DFT results

SiH2I adsorbed on Ni-terminated δ-Ni2Si(100) (axes b < a < c) precovered with 22.9 Ni per nm², lateral cell area: 1.05 nm²
functional: optB88-vdW//rev-vdW-DF2
remark: the same calculation in rev-vdW-DF2 missed its lab check on clean surfaces; an adsorbed state may be short-lived
formation energy (against SiH4(g), HI(g) and H2(g)): -3.21 eV

SiHI2 adsorbed on Co/Si-terminated CoSi(100) precovered with 3.2 Me-amd per nm², 1.56 nm² cell, Me-amd: N,N'-dimethylacetamidinate
functional: r2SCAN+rVV10//rev-vdW-DF2
remark: the same calculation in rev-vdW-DF2 missed its lab check on clean surfaces; the layer has a lower arrangement that the search missed; the slab's lower magnetic state isn't used
formation energy (against HI(g), SiH4(g) and H2(g)): -2.67 eV